BiCl$_{3}$, 2D sheet, uniaxial strain of +0.8% in the sheet plane, transverse to the shortest primitive vector
functional: PET-MAD-S 1.6+D3(BJ) (machine-learned potential)
E(ε) − E(0): 0.055 meV atom⁻¹
2D uniaxial stress σ (positive in tension): 0.055 N/m

willemite-II N$_{4}$Si$_{3}$, biaxial ε$_{∥}$ = +2%, (001) plane
functional: PET-OMAD-S (machine-learned potential)
E(ε) − E(0): 8.520 meV atom⁻¹
avg. in-plane stress (+ = tension): 6.937 GPa

21R-CSi in R3m, under uniaxial strain of +0.75% in the [0001] direction
functional: EDIP (force field)
E(ε) − E(0): 0.743 meV atom⁻¹
uniaxial stress σ (positive in tension): 3.056 GPa

trigonal HfMo$_{3}$N$_{4}$ in P$\bar{3}$m1, [1$\bar{1}$00]–[0001] shear strain: +2.25%
functional: PET-MAD-S 1.6 (machine-learned potential)
E(ε) − E(0): 3.858 meV atom⁻¹
shear stress τ: 5.248 GPa

orthorhombic CuSn$_{4}$ in Ccce, biaxial ε$_{∥}$ = +3%, (010) plane
functional: PET-MAD-S 1.6 (machine-learned potential)
remark: doubtful
E(ε) − E(0): 31.36 meV atom⁻¹
avg. in-plane stress (+ = tension): 1.687 GPa

orthorhombic La$_{3}$NbO$_{7}$ in Cmcm, biaxial ε$_{∥}$ = -1.2%, (001) plane
functional: PET-OMat-S (machine-learned potential)
E(ε) − E(0): 3.182 meV atom⁻¹
avg. in-plane stress (+ = tension): -2.834 GPa

Pb2ZrTiO6 in Pmm2, -1% biaxial strain in the (010) plane
functional: DFT (PBE)
E(ε) − E(0): 1.477 meV atom⁻¹
avg. in-plane stress (+ = tension): -1.489 GPa

MgO, biaxial ε$_{∥}$ = +0.8%, (111) plane
functional: PET-OMat-S (machine-learned potential)
E(ε) − E(0): 1.400 meV atom⁻¹
avg. in-plane stress (+ = tension): 2.899 GPa

AgInAu2Sn in P3m1, -1.2% biaxial strain in the (10-10) plane
functional: DFT (PBE)
remark: doubtful
E(ε) − E(0): 0.220 meV atom⁻¹

rhombohedral La$_{2}$O$_{6}$PbTi in R$\bar{3}$, biaxial ε$_{∥}$ = +3.6%, (0001) plane
functional: DFT (PBE)
E(ε) − E(0): 30.34 meV atom⁻¹
avg. in-plane stress (+ = tension): 8.446 GPa

rhombohedral Pb$_{7}$S$_{4}$Se$_{3}$ in R$\bar{3}$m, under uniaxial strain of -3% in the [11$\bar{2}$0] direction
functional: SevenNet-0 (machine-learned potential)
E(ε) − E(0): 3.367 meV atom⁻¹
uniaxial stress σ (positive in tension): -1.268 GPa

orthorhombic O$_{10}$Ta$_{3}$V in Amm2, [001]–[100] shear strain: +4.5%
functional: DFT (PBEsol)
E(ε) − E(0): -0.750 meV atom⁻¹
shear stress τ: -0.087 GPa

tetragonal ordered Mg$_{0.5}$Zn$_{0.5}$O in P$\bar{4}$m2, (001) biaxial strain, ε$_{∥}$ = +2%, ε$_{⊥}$ = 0
functional: SCAN
E(ε) − E(0): 8.620 meV atom⁻¹
avg. in-plane stress (+ = tension): 5.597 GPa

orthorhombic AlAsIn$_{2}$Sb$_{2}$ in Imm2, biaxial ε$_{∥}$ = +1.2%, (100) plane
functional: r2SCAN meta-GGA
E(ε) − E(0): 2.878 meV atom⁻¹
avg. in-plane stress (+ = tension): 1.247 GPa

LiNbO3 in Pna21, +2.4% biaxial strain in the (001) plane, other dimensions held
functional: RPBE
remark: doubtful: it includes the strain energy of another functional's geometry
E(ε) − E(0): -11.44 meV atom⁻¹

triclinic Nb$_{2}$O$_{8}$ScY in P1, under uniaxial strain of -1% in the [010] direction
functional: MACE-MPA-0 (machine-learned potential)
E(ε) − E(0): 0.702 meV atom⁻¹
uniaxial stress σ (positive in tension): -1.873 GPa

rock-salt LaP, biaxial ε$_{∥}$ = -2.4%, (001) plane
functional: DFT (PBE)
E(ε) − E(0): 20.00 meV atom⁻¹
avg. in-plane stress (+ = tension): -5.099 GPa

rhombohedral As$_{2}$Cu$_{4}$Sr in R$\bar{3}$m, biaxial ε$_{∥}$ = -3%, (0001) plane
functional: r2SCAN meta-GGA
remark: doubtful
E(ε) − E(0): 21.78 meV atom⁻¹

rhombohedral MoS$_{2}$, (0001) biaxial strain, ε$_{∥}$ = +1.5%, ε$_{⊥}$ = 0
functional: SevenNet-l3i5+D3(BJ) (machine-learned potential)
E(ε) − E(0): 6.581 meV atom⁻¹
avg. in-plane stress (+ = tension): 3.892 GPa

chalcopyrite As$_{2}$CdSi, (001) biaxial strain, ε$_{∥}$ = +4.5%, ε$_{⊥}$ = 0
functional: WC
E(ε) − E(0): 40.55 meV atom⁻¹
avg. in-plane stress (+ = tension): 5.478 GPa

cubic Si$_{2}$Sr, biaxial ε$_{∥}$ = -4.5%, (111) plane
functional: DFT (PBEsol)
E(ε) − E(0): 45.93 meV atom⁻¹
avg. in-plane stress (+ = tension): -7.445 GPa

orthorhombic Si$_{2}$TiW in Pmm2, biaxial ε$_{∥}$ = +2%, (001) plane
functional: DFT (PBEsol)
remark: doubtful
E(ε) − E(0): 11.49 meV atom⁻¹

trigonal C$_{2}$NbSi in P3m1, biaxial ε$_{∥}$ = +2.4%, (11$\bar{2}$0) plane
functional: PET-OMat-S (machine-learned potential)
E(ε) − E(0): 17.13 meV atom⁻¹
avg. in-plane stress (+ = tension): 9.101 GPa

rhombohedral ordered Cd$_{0.5}$Zn$_{0.5}$Se in R3m, (0001) biaxial strain, ε$_{∥}$ = +4.5%, ε$_{⊥}$ = 0
functional: Stillinger-Weber (force field)
E(ε) − E(0): 46.05 meV atom⁻¹
avg. in-plane stress (+ = tension): 6.041 GPa